Computed values

According to HSE06 + transition-state theory with r2SCAN prefactors, oxygen vacancy in amorphous mixed In–Zn oxide, metal ratio In:Zn = 1:5 (sample-averaged) (remark: a learned potential made the glass; not checked against measurements) has an E_a from an Arrhenius fit of the defect diffusivity over 100–400 °C, charge state +2 of 1.28 eV.
According to HSE06 + transition-state theory with r2SCAN prefactors, oxygen vacancy (V_O) in amorphous indium gallium zinc oxide with In:Ga:Zn = 1:1:2 (sample #7, 162 atoms) (remark: a learned potential made the glass; not checked against measurements; corrected for the glass's own relaxation) has an E_a from an Arrhenius fit of the defect diffusivity over 100–400 °C, charge state +2 of 1.46 eV and a log10 of the pre-exponential factor of the diffusion coefficient in cm²/s, q = +2, from 100 to 400 °C of -1.5.